Computed values

Crystal  Symmetry  Functional  Result
Sc$_{2}$CoIn$_{8}$  P4/mmm, No. 123  r²SCAN  reflectance at 450 nm 59 %; reflectance at 550 nm 64 %; reflectance at 633 nm 65 %; reflectance at 650 nm 65 %
YCuS$_{2}$  P2/m, No. 10  r²SCAN  E$_{hull}$ 7 meV per atom; cohesive energy of the solid 5.08 eV per atom; density ρ 4.40 g/cm^3